LDA predicts that inverse Heusler Mn$_2$RuSn has a net spin moment of 1.69 μB per atom.
AM05 predicts that MnMo$_4$ (space group R-3m) (remark: not the ground state) has a net spin moment of 0.16 μB per atom.
PBEsol gives Sr2TiRuO6 (space group I4/m) a net spin moment of 0.20 μB per atom.
r2SCAN gives ScPdNiGa (space group F-43m) (on the lattice of TiPdNiGa) a net spin moment of 0.00 μB per atom.
optB88-vdW predicts that Nb4Co3Ir5 (space group P2/m) has a net spin moment of 0.09 μB per atom.
HSE06 gives RhCo$_5$ (space group P4/mmm) a net spin moment of 1.74 μB per atom.
HSE06 predicts that TaNiCo$_2$Cu$_2$ (space group Imm2) (remark: doubtful: the cell isn't fully relaxed) has a net spin moment of 0.56 μB per atom.
r2SCAN gives VNi (space group Pm-3m) a net spin moment of 1.22 μB per atom.
PBEsol gives Fe2Co3Pt (space group P4mm) (remark: doubtful: it relaxed to a cell whose proportions differ from the given one's by over 8%) a net spin moment of 1.80 μB per atom.
r2SCAN gives CuHg$_2$As$_2$O$_8$ (space group P-1) a net spin moment of 0.08 μB per atom.
optB86b-vdW predicts that PdNO2F6 (space group Cmmm) (at 1.5 GPa) has a net spin moment of 0.10 μB per atom.
HLE17 gives MgYNiCu (space group F-43m) (on the lattice of MgScNiCu) a net spin moment of 0.00 μB per atom.
mBEEF gives L12 CrPd$_3$ (remark: not the ground state) a net spin moment of 0.80 μB per atom.
TM gives SrCu3O4 (space group Cmmm) (-1.5% uniaxial strain along [010], other dimensions held) a net spin moment of 0.00 μB per atom.
optB88-vdW gives VPt$_2$S$_3$Se$_3$ (space group P3m1) a net spin moment of 0.13 μB per atom.
rVV10 predicts that chromium diselenide (CrSe$_2$) (space group R-3m) has a net spin moment of 0.74 μB per atom.